Computed values

| formula | symmetry | system | theory | max. displacement of host atoms [Å] |
|---|---|---|---|---|
| As3B5InP3 | Cm, #8 | neutral In on the As site (InAs) (next to 2 B), 36-atom cell | DFT-r2SCAN | 0.272 |